First-principles data

Crystal & Case & Method & Remark & O 1s binding energy shift in the initial-state approximation, relative to the O mean in the pristine film [eV] & O 1s binding energy shift in the initial-state approximation, relative to the same atom without the defect [eV] \\
\hline
a-InGaZnO4 at a low density of 5.53 g/cm³ & O atom (bonded to 1 Ga and 2 Zn; 3.81 Å from the defect) at an O vacancy (charge +2; the missing O was bonded to 1 In, 2 Ga and 1 Zn; nearest metals Ga at 2.1 Å, Ga at 2.2 Å, In at 2.5 Å, Zn at 2.8 Å and Ga at 3.7 Å) & r2SCAN meta-GGA & not checked against measurements; a learned potential made the glass; without the cell's charged background, about 0.2 eV higher per unit of positive charge; with the core hole its sign may differ & -0.39 & 0.19 \\